When substitutional Pt next to substitutional B (Pt_Si–B_Si) in silicon (charge -1, Cs symmetry, local vibrational mode: the 3rd highest of 3) is calculated with r2SCAN (remark: less sure, as it changed much in a smaller cell), the vibrational frequency in the harmonic approximation is 536 cm⁻¹ and the harmonic local-mode frequency with boron-10 substituted for the defect's boron-11 atom is 558 cm⁻¹.